At the GGA-PBEsol level, the neutral point defect Pt(Ni) in platinum nickel fluoride (PtNiF2) [R-3m] (simulation box of 36 atoms) shows an electronic DOS in a window of about ±0.4 eV centered on the Fermi energy of 0.682 states/eV per atom, a spin polarization near EF of -8.75 %, a M_tot per cell of 14.16 μB and a maximum atom-resolved spin moment of 1.620 μB.
According to HSE, the neutral point defect Va(Zn) in intermetallic Sc4Rh2PdZn [R-3m] (simulation box of 32 atoms) has an electronic DOS in a window of about ±0.4 eV centered on the Fermi energy of 0.453 states/eV per atom.
According to WC, Ti2AlN [P63/mmc] has an electronic DOS in a window of about ±0.4 eV centered on the Fermi energy of 0.447 states/eV per atom.
According to GGA-PBEsol, a neutral La-on-Ga antisite in LaIr2Ga2 [I4/mmm] (25-atom cell) has an electronic DOS in a window of about ±0.4 eV centered on the Fermi energy of 0.427 states/eV per atom.